DFT results

DFT (r2SCAN) gives the recoil ejection of Ga from the surface of rearranged form of bare β-Ga2O3(010) (kick 25° from the outward normal at a random open azimuth to the Ga atom, which has 4 Ga-O bonds to the surface and lies 0.29 Å below the highest atom, 1.37 nm² cell at 0 K) a mean d_Ga-O to the surface prior to the kick of 1.88 Å, a net Bader charge of the kicked gallium atom prior to recoil of 1.83 e and a mean partial charge from Bader analysis on the oxygen attached to it before momentum transfer of -1.23 e.
DFT (r2SCAN) predicts that the recoil ejection of GaF from the surface of rearranged form of amorphous InGaZnO4 with OH, then modified (OH replaced by F: 6.9 per nm²) (kick along the outward normal to the group GaF as a whole with ligands that it shared with its neighbours, which has 3 Ga-O, 1 Ga-F and 1 F-In bonds to the surface and whose Ga lies 1.70 Å below the highest atom, 1.16 nm² cell at 0 K) (remark: a learned potential made the glass) has a mean d_Ga-O to the surface prior to the kick of 1.92 Å, a r(Ga–F) of the bond to the substrate prior to the kick of 1.92 Å, a r(F–In) of the bond to the substrate prior to the kick of 2.14 Å, an intragroup Ga-F bond length before the kick of 1.93 Å, a total QTAIM charge of the group prior to recoil of 1.25 e and a net Bader charge of the kicked gallium atom prior to recoil of 1.98 e.